Computed values

MnFe3P2 in Pmc21 | r2SCAN meta-GGA | mean Bader basin volume (Mn) 9.8 Å³ | mean Bader basin volume (Fe) 10.1 Å³ | mean Bader basin volume (P) 14.0 Å³
C₁₈H₂₀N₂NiO₄ in P1̄ | r2SCAN+rVV10 | elastic constant (C11) 28.0 GPa | elastic constant (C12) 13.9 GPa | elastic constant (C13) 10.4 GPa | elastic constant (C22) 17.9 GPa | elastic constant (C23) 6.7 GPa | elastic constant (C33) 28.8 GPa
Rb₄HBr₂Cl in P2/m | r2SCAN+rVV10 | electron density of states mass 2.5 m_e | effective density of conduction states at 300 K 1e+20 per cm³ | distance to the next conduction band 0.45 eV | hole mass 9.5 m_e | hole density of states mass 11 m_e | effective density of valence states at 300 K 8.6e+20 per cm³
Ba2YNpS6 in P21/c | HSE06 hybrid DFT | calculated band gap 1.7 eV
intermetallic La₅Ag₂ in C2/c | r2SCAN meta-GGA | states at the Fermi level 0.95 per eV per atom
hafnium palladium aluminum silicide Hf₃PdAl₃Si₂ in P6̄2m | r2SCAN meta-GGA | mean interband ε2 from 800 to 2500 nm 37
lithium calcium bromide Li₂CaBr₄ in C2/m | HSE06 hybrid DFT | calculated band gap 5.9 eV
manganese niobium telluride Mn₂NbTe₃ in P2₁/m | r2SCAN+rVV10 | nearest neighbours (Mn–Te) 2.65 Å | nearest neighbours (Mn–Nb) 2.68 Å